Simulation summary

Formula; Space group; Case; Functional; Remark; Result
tetragonal Ga4GeSb2Te; I-42m, #121; -; HSE06; -; ΔE_f -0.2 eV atom⁻¹
ZnSiN2; I-42d; +2% biaxial strain in the (110) plane; r²SCAN0; -; calculated min. direct gap 5.780 eV
orthorhombic VCrPt4; Pmmm, #47; -3% uniaxial strain along [010]; r2SCAN; doubtful; lowest zone-center optical phonon frequency (negative if imaginary) 68.25 cm^-1
orthorhombic Al3PAsSb; C222, #21; -1% uniaxial strain along [010]; B3PW91; -; calculated bandgap energy 2.0 eV